one-shot HSE06 on r2SCAN+rVV10 orbitals and geometries predicts that an unsupported slab model of β-Ga2O3(100) built from 8 cation layers of the C2/m crystal (indexed on a 12.2 × 3.0 × 5.8 Å cell, bare) (remark: this method missed its lab check; the k-mesh can miss a band edge) has an E_vac − E_VBM(bulk) averaged over both surfaces of 8.17 eV.
r2SCAN+rVV10 predicts that a free-standing (110) film of 6 cation layers cut from non-polar orthorhombic (Pbcn) HfO2 (indexed on a 4.9 × 5.7 × 5.2 Å cell, bare) (remark: the same calculation in HSE06 missed its lab check; the k-mesh can miss a band edge) has an E_vac − E_VBM(bulk) averaged over both surfaces of 7.05 eV.
one-shot HSE06 on r2SCAN+rVV10 orbitals and geometries gives a freestanding (001)-oriented brookite (Pbca) TiO2 film 7 cation layers thick (indexed on a 9.2 × 5.4 × 5.1 Å cell, bare) (remark: this method missed its lab check; the k-mesh can miss a band edge) an E_vac − E_VBM(bulk) averaged over both surfaces of 8.18 eV.
one-shot HSE06 on r2SCAN+rVV10 orbitals and geometries predicts that a freestanding (110)-oriented film of rocksalt AlN (Fm-3m, 16 cation layers thick) (bare) (remark: this method missed its lab check; the k-mesh can miss a band edge) has an E_vac − E_VBM(bulk) averaged over both surfaces of 6.11 eV.
one-shot HSE06 on r2SCAN+rVV10 orbitals and geometries predicts that a vacuum-separated Hf0.5Zr0.5O2 (011) slab containing 8 cation layers and constructed from the monoclinic structure (space group P21/c) (Hf and Zr in alternate planes, with 3 H2O taken up on each face per 38 Å² cell) (remark: this method missed its lab check; sensitive to the arrangement of H; the k-mesh can miss a band edge) has a bulk-referenced IP of the surface with the higher vacuum energy of 6.69 eV and an ionisation energy from the bulk band edge (face with the lower vacuum level) of 6.64 eV.
HSE06 on r2SCAN+rVV10 geometries gives a free-standing (001) slab of tetragonal (P42/nmc) ZrO2 with 7 cation layers (indexed on a 3.6 × 3.6 × 5.2 Å cell, bare) (remark: this method missed its lab check; the k-mesh can miss a band edge) an E_vac − E_VBM(bulk) averaged over both surfaces of 8.88 eV.
one-shot HSE06 on r2SCAN+rVV10 orbitals and geometries gives a free-standing (100) film of 6 cation layers cut from θ (C2/m) Al2O3 (indexed on a 11.8 × 2.9 × 5.6 Å cell, 2×1 cell, with 2 NH3 taken up on each face per 33 Å² cell) (remark: not checked against measurements; some molecules are loosely bound and turn easily; sensitive to the arrangement of H; the k-mesh can miss a band edge) an IP (average of both sides) of 5.88 eV, an electron affinity E_vac − EC (avg. of both sides) of 0.89 eV and a calculated Eg (counting any surface states) of 4.99 eV.
HSE06 on r2SCAN+rVV10 geometries predicts that a free-standing (110) film of 5 cation layers cut from rock salt (Fm-3m) MgO (bare) (remark: not checked against measurements; the k-mesh can miss a band edge) has an IP (average of both sides) of 5.45 eV, an electron affinity E_vac − EC (avg. of both sides) of 2.12 eV and a calculated Eg (counting any surface states) of 3.33 eV.
one-shot HSE06 on r2SCAN+rVV10 orbitals and geometries gives a free-standing (10-10) film of 6 cation layers cut from wurtzite (P63mc) ZnO (at +2% biaxial strain, bare) (remark: this method missed its lab check; the k-mesh can miss a band edge) an E_vac − E_VBM(bulk) averaged over both surfaces of 7.17 eV.